B3LYP-D4/C-PCM with 12 explicit outer waters run on [Mg(C₄H₄O₆)(H₂O)₅](aq), octahedral, singlet, ligand bound by 1 carboxyl O, protonated at alcohol O ×2; ligand, in any protonation state: L-tartrate finished: average Mg–O(carboxyl) bond length = 2.079 Å, average Mg–Ow bond distance = 2.096 Å, number of hydrogen bonds accepted from the solute by outer-shell water molecules = 6, number of solute–outer water hydrogen bonds with the solute as acceptor = 9